First-principles data

Crystal & Space group & Case & Method & Remark & Highest-frequency Γ mode without LO–TO splitting [cm⁻¹] \\
\hline
Al$_{3}$In$_{3}$NP$_{5}$ & P3m1, No. 156 & [1$\bar{1}$00] axis strained uniaxially by +0.5% & CHGNet 0.3.0 (machine-learned potential) & without LO-TO splitting & 345 \\
LiLaS2 & R-3m & - & DFT (PBEsol) & without LO-TO splitting & 277 \\